At the r2SCAN+rVV10 level, the reaction Mo(C6H6)2 → C12H11Mo* + H* (by C-H scission) at a full inhibitor layer of aniline (bound by aniline → C6H6N* + ½ H2; 2.7 per nm²), less one molecule per cell, on bare W(110) (1.48 nm² cell) (remark: not checked against measurements; a spectator ligand has slipped on or left its metal; a structure isn't fully relaxed; an unconfirmed saddle; other bonds change too) shows an E_TS − E(separated reactants) of -1.65 eV and a ΔE_TS, inhibited minus uninhibited surface, each at its best site of 2.19 eV.

At the optB88-vdW//r2SCAN+rVV10 level, the reaction O-H* + Ru(tmm)(CO)3 → O-Ru(CO)3(tmm·H)* (Ru(tmm)(CO)3 = tricarbonyl(trimethylenemethane)ruthenium) at a full inhibitor layer of benzoic acid (bound by PhCOOH + OH* → C7H5O2* + H2O; 3.4 per nm²) on amorphous SiO2 surface bearing 4.1 OH groups per nm² (simulation cell cross-section 1.45 nm²) (remark: not checked against measurements; from a constrained structure, not a true saddle; one patch of a glass that a learned potential made; other bonds change too; the slab has a lower form) shows an E_TS − E(separated reactants) of 2.32 eV, a ΔE‡ (from the adsorbed state) of 3.11 eV and a ΔE_TS, inhibited minus uninhibited surface, each at its best site of 2.42 eV.

According to optB88-vdW//r2SCAN+rVV10, the reaction [C2H3O2]* + MoO2(acac)2 → acac* + [C2H3O2]MoO2(acac)* (MoO2(acac)2 = bis(acetylacetonato)dioxomolybdenum) at a full inhibitor layer of acetic acid (bound by AcOH + OH* → C2H3O2* + H2O; 5.4 per nm²), less one molecule per cell, on amorphous Al2O3 with 7.2 OH per nm² (1.11 nm² cell) (remark: not checked against measurements; from a constrained structure, not a true saddle; one patch of a glass that a learned potential made; the reference layer relaxed to a lower form; the slab has a lower form) has an E_TS − E(separated reactants) of 0.92 eV and a ΔE‡ (from the adsorbed state) of 2.38 eV.

At the optB88-vdW//r2SCAN+rVV10 level, the reaction HfCl4 → HfCl3* + Cl* at a full inhibitor layer of thiophene (bound by thiophene → C4H3S* + ½ H2; 4.7 per nm²), less one molecule per cell, on clean Cu(111) (simulation cell cross-section 1.48 nm²) (remark: not checked against measurements; an unconfirmed saddle; the inhibitors move aside, over an unknown barrier) shows an E_TS − E(separated reactants) of -0.33 eV, a ΔE‡ (from the adsorbed state) of 0.10 eV and a ΔE_TS, inhibited minus uninhibited surface, each at its best site of 0.37 eV.

According to r2SCAN+rVV10, the reaction Ru(acac)2(CO)2 → Ru(acac)2(CO)* + CO (Ru(acac)2(CO)2 = bis(acetylacetonato)dicarbonylruthenium) on monoclinic ZrO2(-111), hydroxylated (4.5 bridging OH per nm²) (simulation cell cross-section 1.33 nm²) (remark: this method missed its lab check on barriers) has an E_TS − E(separated reactants) of 0.69 eV.

At the optB88-vdW//r2SCAN+rVV10 level, the reaction Hf(NMe2)4 → C8H23HfN4* + H* (by C-H scission, on the surface's metal atoms; Hf(NMe2)4 = tetrakis(dimethylamido)hafnium) at a full inhibitor layer of aniline (bound by aniline → C6H6N* + ½ H2; 3.9 per nm²) on molybdenum (110) surface with an ordered (2×1) oxygen adlayer in three-fold hollows at half-monolayer coverage (simulation cell cross-section 1.82 nm²) (remark: not checked against measurements; the inhibitors move aside, over an unknown barrier) shows an E_TS − E(separated reactants) of 0.58 eV, a ΔE‡ (from the adsorbed state) of 1.56 eV and a ΔE_TS, inhibited minus uninhibited surface, each at its best site of 2.81 eV.

At the optB88-vdW//r2SCAN+rVV10 level, the reaction O-H* + Hf(MeCp)2Me2 → O-Hf(MeCp)Me2* + MeCpH (Hf(MeCp)2Me2 = dimethylbis(methylcyclopentadienyl)hafnium) at a full inhibitor layer of acetylacetone (enol) (bound by Hacac + OH* → C5H7O2* + H2O; 3.3 per nm²) on amorphous HfO2 with 6.7 OH per nm² (1.19 nm² cell) (remark: not checked against measurements; from a constrained structure, not a true saddle; one patch of a glass that a learned potential made) shows an E_TS − E(separated reactants) of 3.87 eV, a ΔE‡ (from the adsorbed state) of 4.83 eV and a ΔE_TS, inhibited minus uninhibited surface, each at its best site of 4.08 eV.

At the ωB97M-V//r2SCAN+rVV10 level, the reaction N-H* + HfCl4 → N-HfCl3* + HCl at a full inhibitor layer of (3-aminopropyl)triethoxysilane (bound by APTES → SiC9H22NO3* + H*; 1.7 per nm²), less one molecule per cell, on amorphous Si3N4 with surface densities of 4.3 NH2 and 4.3 NH per nm² (simulation cell cross-section 1.16 nm²) (remark: not checked against measurements; an unconfirmed saddle; its edge-sharing tetrahedra may be unusually reactive; one patch of a glass that a learned potential made; the slab has a lower form) shows an E_TS − E(separated reactants) of -1.85 eV, a ΔE‡ (from the adsorbed state) of 0.75 eV and a ΔE_TS, inhibited minus uninhibited surface, each at its best site of -0.52 eV.